DFT results

Calculations on the polar Pca2₁ phase of Hf₀.₅Zr₀.₅O₂ with 3.12 cat.% Mn and compensating vacancies on 1.56% of O sites (zero stress, one Zr₁₆Hf₁₅MnO₆₃ SQS supercell, coherent switching, oxygen moving across the cation planes, Pbcm pathway) with GGA-PBEsol (remark: the same calculation in r2SCAN+rVV10 missed its lab check; real films switch at far lower fields) yield an intrinsic coercive field from the maximum slope of the switching path, forward of 15.9 MV/cm and a homogeneous-switching coercive field from the path's steepest slope, backward of 15.9 MV/cm. With LDA, we obtain for polar orthorhombic (Pca21) HfO2 with La on 6.25% of the cation sites, Sc on 6.25% of the cation sites and compensating vacancies on 3.12% of the O sites (stress-free, one quasi-random Hf28La2Sc2O62 cell, uniform polarization reversal with the polar and spacer layers swapping roles) (remark: the same calculation in r2SCAN+rVV10 missed its lab check; real films switch at far lower fields) an intrinsic coercive field from the maximum slope of the switching path, forward of 11.4 MV/cm and a homogeneous-switching coercive field from the path's steepest slope, backward of 9.1 MV/cm. With r²SCAN, we obtain for polar orthorhombic (space group No. 29) HfO₂ with Sc on 6.25% of cation sites, compensating V_O on 1.56% and uncompensated V_O on 3.12% of O sites (fully relaxed at zero stress, one Hf₃₀Sc₂O₆₁ special quasirandom structure, uniform switching path that exchanges the polar and spacer layers) (remark: the same calculation in r2SCAN+rVV10 missed its lab check; real films switch at far lower fields) an intrinsic coercive field from the maximum slope of the switching path, forward of 15.4 MV/cm and a homogeneous-switching coercive field from the path's steepest slope, backward of 10.2 MV/cm. With GGA-PBEsol, we obtain for polar orthorhombic (Pca21) ZrO2 with Ti on 6.25% of the cation sites ((001) film at -3% biaxial strain, one quasi-random Zr30Ti2O64 cell, uniform polarization reversal with the polar and spacer layers swapping roles) (remark: the same calculation in r2SCAN+rVV10 missed its lab check; real films switch at far lower fields) an intrinsic coercive field from the maximum slope of the switching path, forward of 12.4 MV/cm and a homogeneous-switching coercive field from the path's steepest slope, backward of 12.3 MV/cm. Calculations on polar orthorhombic (Pca21) Hf0.5Zr0.5O2 with Y on 6.25% of the cation sites, Ti on 3.12% of the cation sites and compensating vacancies on 1.56% of the O sites (stress-free, one quasi-random Zr15Hf14Y2TiO63 cell, uniform polarization reversal through the tetragonal structure) with r²SCAN+rVV10 (remark: this method missed its lab check; real films switch at far lower fields) yield an intrinsic coercive field from the maximum slope of the switching path, forward of 9.7 MV/cm and a homogeneous-switching coercive field from the path's steepest slope, backward of 10.2 MV/cm. With LDA, we obtain for o-HfO₂:Zr (Pca2₁, 50% of cations) with the dopants filling successive neighbouring cation planes stacked along [010] (mechanically free, Hf₁₆Zr₁₆O₆₄ cell, homogeneous polarization reversal along the pathway through the tetragonal polymorph) (remark: the same calculation in r2SCAN+rVV10 missed its lab check; real films switch at far lower fields) an intrinsic coercive field from the maximum slope of the switching path, forward of 14.9 MV/cm and a homogeneous-switching coercive field from the path's steepest slope, backward of 14.9 MV/cm. Calculations on polar orthorhombic (Pca21) ZrO2 with Sc on 12.5% of the cation sites and Nb on 12.5% of the cation sites (stress-free, one quasi-random Zr24Sc4Nb4O64 cell, uniform polarization reversal with oxygen crossing the cation planes, through Pbcm) with LDA (remark: the same calculation in r2SCAN+rVV10 missed its lab check; real films switch at far lower fields) yield an intrinsic coercive field from the maximum slope of the switching path, forward of 15.3 MV/cm and a homogeneous-switching coercive field from the path's steepest slope, backward of 14.5 MV/cm. Calculations on orthorhombic Pca2_1 HfO₂ with Gd and Sc on 3.12% and 3.12% of the cation sites and compensating V_O on 1.56% of the O sites (zero stress, one Hf₃₀GdScO₆₃ SQS supercell, coherent switching, oxygen moving across the cation planes, Pbcm pathway) with GGA-PBEsol (remark: the same calculation in r2SCAN+rVV10 missed its lab check; real films switch at far lower fields) yield an intrinsic coercive field from the maximum slope of the switching path, forward of 18.4 MV/cm and a homogeneous-switching coercive field from the path's steepest slope, backward of 18.5 MV/cm. Calculations on polar orthorhombic (Pca21) ZrO2 with Al on 6.25% of the cation sites and Ta on 6.25% of the cation sites (stress-free, one quasi-random Zr28Al2Ta2O64 cell, uniform polarization reversal through the tetragonal structure) with r²SCAN+rVV10 (remark: this method missed its lab check; real films switch at far lower fields) yield an intrinsic coercive field from the maximum slope of the switching path, forward of 6.7 MV/cm and a homogeneous-switching coercive field from the path's steepest slope, backward of 8.4 MV/cm. With GGA-PBEsol, we obtain for ZrO₂:Sn (Pca2₁, Sn on 3.12% of cation sites) (0 GPa, one Zr₃₁SnO₆₄ quasirandom supercell, spatially uniform +P to −P switching, tetragonal pathway) (remark: the same calculation in r2SCAN+rVV10 missed its lab check; real films switch at far lower fields) an intrinsic coercive field from the maximum slope of the switching path, forward of 10.4 MV/cm and a homogeneous-switching coercive field from the path's steepest slope, backward of 10.5 MV/cm. With GGA-PBEsol, we obtain for Hf₀.₅Zr₀.₅O₂:Ti (Pca2₁, Ti on 6.25% of cation sites) ((001) layer under equibiaxial strain of -2%, one Hf₁₅Zr₁₅Ti₂O₆₄ special quasi-random cell, domain-wall-free switching through Pbcm with oxygen displaced across the cation layers) (remark: the same calculation in r2SCAN+rVV10 missed its lab check; real films switch at far lower fields) an intrinsic coercive field from the maximum slope of the switching path, forward of 17.1 MV/cm and a homogeneous-switching coercive field from the path's steepest slope, backward of 17.1 MV/cm. With GGA-PBEsol, we obtain for polar orthorhombic (Pca21) HfO2 with Ca on 3.12% of the cation sites and compensating vacancies on 1.56% of the O sites ((111) film at +3% biaxial strain, one quasi-random Hf31CaO63 cell, uniform polarization reversal with the polar and spacer layers swapping roles) (remark: the same calculation in r2SCAN+rVV10 missed its lab check; another path to the same state is lower; real films switch at far lower fields) an intrinsic coercive field from the maximum slope of the switching path, forward of 11.1 MV/cm and a homogeneous-switching coercive field from the path's steepest slope, backward of 10.6 MV/cm. Calculations on wurtzite AlN with Mg on 25% of the cation sites and Zr on 25% of the cation sites (stress-free, one quasi-random Al24Mg12Zr12N48 cell, uniform polarization reversal through the layered hexagonal structure) with r²SCAN+rVV10 (remark: this method missed its lab check; real films switch at far lower fields) yield an intrinsic coercive field from the maximum slope of the switching path, forward of 7.8 MV/cm and a homogeneous-switching coercive field from the path's steepest slope, backward of 8.4 MV/cm. Calculations on orthorhombic Pca2_1 ZrO₂ with Y and Ga on 3.12% and 3.12% of the cation sites and compensating V_O on 1.56% of the O sites (0 GPa, one Zr₃₀YGaO₆₃ quasirandom supercell, spatially uniform +P to −P switching, tetragonal pathway) with r²SCAN (remark: the same calculation in r2SCAN+rVV10 missed its lab check; real films switch at far lower fields) yield an intrinsic coercive field from the maximum slope of the switching path, forward of 5.8 MV/cm and a homogeneous-switching coercive field from the path's steepest slope, backward of 4.0 MV/cm. Calculations on the polar Pca2₁ phase of Hf₀.₅Zr₀.₅O₂ with 3.12 cat.% Ca and compensating vacancies on 1.56% of O sites (Zr₁₆Hf₁₅CaO₆₃ SQS (one configuration), (111) film strained biaxially by 0%, collective polarization reversal, o-t-o path) with r²SCAN+rVV10 (remark: this method missed its lab check; real films switch at far lower fields) yield an intrinsic coercive field from the maximum slope of the switching path, forward of 10.3 MV/cm and a homogeneous-switching coercive field from the path's steepest slope, backward of 9.2 MV/cm. Calculations on polar orthorhombic (Pca21) HfO2 with Sc on 6.25% of the cation sites and Nb on 6.25% of the cation sites (stress-free, one quasi-random Hf28Sc2Nb2O64 cell, uniform polarization reversal with oxygen crossing the cation planes, through Pbcm) with GGA-PBEsol (remark: the same calculation in r2SCAN+rVV10 missed its lab check; real films switch at far lower fields) yield an intrinsic coercive field from the maximum slope of the switching path, forward of 17.7 MV/cm and a homogeneous-switching coercive field from the path's steepest slope, backward of 17.5 MV/cm.